Simulation summary

formula, space group, case, theory, remark, result
In2AlPSb2, C2/m, -, r2SCAN, -, density of electronic states g(E) within roughly 0.4 eV on either side of the Fermi level 0.276 states/eV per atom
titanium ruthenium nickel silicide TiRuNi2Si8, P2/m, at 4 GPa, PBEsol, -, density of electronic states g(E) within roughly 0.4 eV on either side of the Fermi level 0.307 states/eV per atom
hafnium titanium nitride HfTi5N6, P2/m, -1.2% biaxial strain in the (001) plane, LDA, -, density of electronic states g(E) within roughly 0.4 eV on either side of the Fermi level 0.384 states/eV per atom
tantalum niobium molybdenum sulfide TaNbMo2S8, Pm, -, LDA, -, density of electronic states g(E) within roughly 0.4 eV on either side of the Fermi level 0.519 states/eV per atom
tungsten triselenide (WSe3), P6/mmm, at 8 GPa, PBE, -, density of electronic states g(E) within roughly 0.4 eV on either side of the Fermi level 0.729 states/eV per atom
Al3B5N4P4, Cm, -3% uniaxial strain along [100], PBE+D3(BJ), -, density of electronic states g(E) within roughly 0.4 eV on either side of the Fermi level 0.143 states/eV per atom; strain energy per atom 4.765 meV per atom; uniaxial stress σ (positive in tension) -4.261 GPa
lithium indium carbide LiInC12, P6/mmm, -, r2SCAN, doubtful: it relaxed to a cell whose proportions differ from the given one's by over 8%, density of electronic states g(E) within roughly 0.4 eV on either side of the Fermi level 0.217 states/eV per atom
Ta3Nb4Ru7, P4mm, "+2.25% biaxial strain in the (001) plane, other dimensions held", PBE, -, density of electronic states g(E) within roughly 0.4 eV on either side of the Fermi level 0.951 states/eV per atom; direction-averaged in-plane stress σip (positive for tension) 10.10 GPa